formula & symmetry & case & theory & remark & lattice thermal conductivity at 300 K with a boundary scattering length of 20 nm [W/(m·K)] & lattice thermal conductivity at 300 K with a boundary scattering length of 100 nm [W/(m·K)] & lattice thermal conductivity at 300 K with a boundary scattering length of 1000 nm [W/(m·K)] \\
\hline
3C-SiC & F-43m & Fe on C's site, charge +2, 2 unpaired electrons, Fe relaxed off the site, like an interstitial beside a vacancy, no free-carrier scattering, 1e20 defects/cm³ & PBEsol (partly with r2SCAN force constants) + T-matrix and Boltzmann transport & the same calculation in r2SCAN missed its lab check on dopants that give free carriers; the defect's scattering is probably a little low; leaves out scattering by the defect's spin or reorientation; may not be converged in the phonon mesh; from a small supercell, whose images affect the defect strongly; rough, as it relaxed to another structure than r2SCAN's; that move may be an artifact of one k-point; rough, as its distortion may be an artifact of one k-point; sensitive to a small gap between the defect's levels & 24.4 & 44.3 & 65.8 \\